First-principles data

Task: estimate the r2SCAN+rVV10 result for one H2O molecule in hydrogenated amorphous silicon carbon nitride (SiCN:H) with 21 at.% H (model composition Si46N32C26H28) (at rest in the deepest energy well of a single cell, centered 1.9 Å from the closest atom of the undisturbed matrix, with a closest H–H contact of 1.59 Å) (remark: the glass is a bond-switching model; for the intact gas, which may also react with the glass).
Answer: highest harmonic frequency of the guest (host atoms fixed) 3670 cm-1, guest harm. vib. freq. (2nd highest, glass fixed) 3580 cm-1, 3rd highest guest harmonic frequency in the frozen-host approximation 1610 cm-1, harmonic wavenumber ν̃ of the 4th highest guest mode in a rigid glass matrix 550 cm-1, harmonic wavenumber ν̃ of the 5th highest guest mode in a rigid glass matrix 460 cm-1 and harmonic wavenumber ν̃ of the 6th highest guest mode in a rigid glass matrix 330 cm-1

Task: estimate the BEEF-vdW on rescaled rev-vdW-DF2 geometries result for stepped Ru(10-15) with one top-plane Ru atom replaced by Ge (remark: the same calculation in rev-vdW-DF2 missed its lab check on pure metals).
Answer: ΔE_sub (Ge from Ge(s), Ru to Ru(s)) -2.01 eV and segregation energy relative to the equivalent site 3.9 Å below the surface (negative if this site is favored) -2.19 eV

Task: estimate the r2SCAN result for Ir self-diffusion along the coherent interface of Ir(111) with Ru(0001) (CSL-type match of 1:1 surface cells, in-plane rotation 0°, Ru strain 0.5% and 0.5%) (remark: this method missed its lab check; an idealized interface; metastable, as the host can rebuild around the defect).
Answer: Ir self-interstitial migration energy along [-101] 0.50 eV and Ir self-interstitial migration energy along [1-21] 0.50 eV

Q: What does r2SCAN give for an In atom (bonded to 5 O; to 6 O without the defect; 3.91 Å from the defect) at an O vacancy (charge 0; the missing O was bonded to 3 Ga; nearest metals Ga at 1.5 Å, Ga at 1.7 Å, Ga at 2.6 Å, Ga at 3.4 Å and Zn at 3.4 Å) in amorphous oxide with a metal composition of In:Ga:Zn = 1:2:1 (remark: not checked against measurements; a learned potential made the glass; with the core hole its sign may differ)?
A: The ΔEB(In 1s, initial state) with respect to the pristine-film In average is 0.20 eV and the initial-state contribution to the In 1s binding energy shift, referenced to the same atom with no defect present is 0.29 eV.

Q: What does PBEsol give for the band of the antisymmetric Si-C stretch of CH3 bonded to Si (mixed with the rock of CH3 bonded to Si; one mode per cell) at the reacting site after the step Si-H* + SiMe3(NMe2) → Si-SiMe3* + HNMe2 on Si(110) slab with a single H atom adsorbed on every top-layer atom (cell area 1.3 nm²) (remark: the product may have lower forms)?
A: The ⟨d⟩ of the stretching bonds is 1.879 Å.

Task: estimate the r2SCAN with semicore states result for an In atom (bonded to 6 O at 2.08 to 2.60 Å) in amorphous InGaZnO4 of low density (5.53 g/cm³) (defect-free, quenched sample 3) (remark: such values missed their lab check, which had only other elements; a learned potential made the glass).
Answer: ¹¹⁵In NQCC (C_Q) 163 MHz

Task: estimate the PBEsol on rescaled r2SCAN geometries result for an additional O atom in a-Ti42Si8N50 (in one cell, at the highest saddle of the easiest endless path, with nearby atoms Si 1.72, Ti 2.15, Ti 2.19, Ti 2.71 Å away, without zero-point energy) (remark: not checked against measurements; a saddle's energy may be too low, if the glass itself settled; for H in metallic glasses such barriers are mostly above the measured ones; a learned potential made the glass).
Answer: permeability activation energy EΦ per atom referenced to ³O2(g) -1.62 eV and activation energy of the diffusion coefficient 2.61 eV

Task: estimate the ωB97M-V//ωB97X-D3(BJ) result for the gas-phase dissociative electron attachment e⁻ + InHMe → InH + CH3⁻ (remark: not checked against measurements).
Answer: thermodynamic energy threshold E_thr at 0 K 1.10 eV

Q: What does PBE0-D3(BJ)//ωB97X-D3(BJ) give for gaseous TaBr2 (name: tantalum dibromide) (remark: not checked against measurements; a ground state's spin is unsure)?
A: The VIE is 7.91 eV, the first adiabatic ionization energy is 7.58 eV, the E(neutral) − E(anion) with both at the neutral equilibrium geometry is 1.37 eV, the AEA is 1.52 eV and the VDE (anion) is 1.58 eV.

Task: estimate the RPBE//rev-vdW-DF2 result for the reaction Al(CH3CH(CH2)CH3)3* → Al(CH3CH(CH2)CH3)2* + CH3CH(CH2)CH3* on Al/Ni-terminated NiAl(110) precovered with 1.8 (Cp) per nm² (surface cell area 1.64 nm²) (remark: the saddle has no imaginary mode on a rigid slab; getting through the layer probably has a higher barrier; it binds differently on the clean surface).
Answer: difference in gas-referenced transition-state energy between the covered and clean surfaces (covered − clean) 0.59 eV

Q: What does r2SCAN+rVV10 give for a Ti atom (in ClTi; bonded to Cl, and to 4 Mo of the surface) of the adsorbed product of the step TiCl2* → TiCl* + Cl* (earlier: TiCl4 dissociates at its bond to Cl, then the fragment gives Cl to the face) on clean Mo(110) (adsorbate coverage of 0.89 per nm²) (remark: the product may have lower forms)?
A: The bond length d(Ti-Cl) is 2.33 Å, the shortest Ti–Mo bond length to the surface is 2.54 Å, the longest adsorbate–surface Ti–Mo bond is 2.93 Å and the height relative to the topmost heavy atom of the surface before adsorption is 2.0 Å.

Task: estimate the r2SCAN result for an In atom (with a share of the trapped electrons; neighbours O at 2.08, 2.19, 2.20 and 2.34 Å; nearest metal In at 2.81 Å; 2.25 Å from the defect) at an O vacancy (charge 0; the missing O was bonded to 4 In; nearest metals In at 2.2 Å, In at 2.2 Å, In at 2.4 Å, In at 2.4 Å and In at 3.1 Å) in amorphous In-Ga-Zn oxide (In:Ga:Zn = 4:2:3) (remark: a learned potential made the glass).
Answer: increase in s-electron count within the atomic sphere relative to the same atom without the defect 0.12